WMoSe2Te2 (P3m1), Bi substituting for Se (site 1 of 4), 1 in 16
functional: r²SCAN
remark: doubtful: the moment doesn't fit the electron count, so bands are partly filled on this k-mesh
net spin moment of the cell: 0.629 μB
largest spin moment on one atom: 0.174 μB